Calculated properties

Calculations on Si7C in Pmm2 with SevenNet-0 (machine-learned potential) (remark: without LO-TO splitting) yield a highest-frequency Γ mode without LO–TO splitting of 591 cm^-1.

Calculations on ordered RuGe0.25Si0.75 in R3, No. 146 (under 4 GPa pressure) with PBEsol (remark: without LO-TO splitting) yield a highest-frequency Γ mode without LO–TO splitting of 444 cm^-1.

Calculations on ordered Cd0.25Zn0.75S0.75Te0.25 in P3m1, No. 156 (under 1 GPa pressure) with MACE-MPA-0 (machine-learned potential) (remark: without LO-TO splitting) yield a highest-frequency Γ mode without LO–TO splitting of 306 cm^-1.

With PBEsol, we obtain for ordered Ga0.25Al0.75As0.25Sb0.75 in P3m1, No. 156 (uniaxial [0001] strain of +2.4%) (remark: without LO-TO splitting) a highest-frequency Γ mode without LO–TO splitting of 335 cm^-1.

Calculations on Mg5OTe4 in I-4m2 with PBEsol (remark: without LO-TO splitting) yield a highest-frequency Γ mode without LO–TO splitting of 372 cm^-1.

With PBEsol, we obtain for Pb3Hg3S4Se2 in P3m1 (remark: without LO-TO splitting) a highest-frequency Γ mode without LO–TO splitting of 267 cm^-1.

Calculations on ordered ZnS0.5Se0.5 in I-42d, No. 122 with r²SCAN (remark: without LO-TO splitting) yield a highest-frequency Γ mode without LO–TO splitting of 312 cm^-1.

Calculations on SrSnO3 in Cmcm, No. 63 (uniaxial [100] strain of -0.8%) with PBEsol (remark: without LO-TO splitting) yield a highest-frequency Γ mode without LO–TO splitting of 656 cm^-1.

With PBEsol, we obtain for RuLiZn2 in Fm-3m, No. 225 (remark: without LO-TO splitting) a highest-frequency Γ mode without LO–TO splitting of 410 cm^-1.

With PET-OMAD-S (machine-learned potential), we obtain for Y2In2BN5 in R-3m, No. 166 (remark: without LO-TO splitting) a highest-frequency Γ mode without LO–TO splitting of 632 cm^-1.

With r²SCAN, we obtain for BiSeO in I4/mmm, No. 139 (remark: without LO-TO splitting) a highest-frequency Γ mode without LO–TO splitting of 399 cm^-1.

Calculations on Cd6ZnTe7 in R3m, No. 160 with r²SCAN (remark: without LO-TO splitting) yield a highest-frequency Γ mode without LO–TO splitting of 182 cm^-1.

Calculations on ordered InP0.2As0.4Sb0.4 in Imm2, No. 44 (+2.4% [100]/[001] shear strain) with PBEsol (remark: without LO-TO splitting) yield a highest-frequency Γ mode without LO–TO splitting of 305 cm^-1.

Calculations on CaHfAu2 in P4/mmm with HSE06 (remark: without LO-TO splitting) yield a highest-frequency Γ mode without LO–TO splitting of 194 cm^-1.

With r2SCAN+D3(BJ), we obtain for NaNCO in Cmcm, No. 63 (remark: without LO-TO splitting) a highest-frequency Γ mode without LO–TO splitting of 2206 cm^-1.

Calculations on SrMgS2O8 in R-3, No. 148 (+3% biaxial strain parallel to (0001)) with HSE06 (remark: without LO-TO splitting) yield a highest-frequency Γ mode without LO–TO splitting of 1198 cm^-1.